VIn7Se8 (vanadium indium selenide) (Cm), well-separated dopants by LDA → computed HOMO-LUMO gap 0.040 eV
wurtzite CdO (11-20), thickness t = 14.5 Å by LDA → electron affinity χ 5.92 eV
Zr2Sn3S5Se5 (Cm) by r2SCAN → computed Eg^dir 0.874 eV
MgCdO2 (magnesium cadmium oxide) (Pmmn), neutral vacant O site (VO) (next to 4 Cd and 2 Mg), 32 atoms per supercell, pure elements as reference by SevenNet-l3i5+D3(BJ) (machine-learned potential) → ΔEf 3.43 eV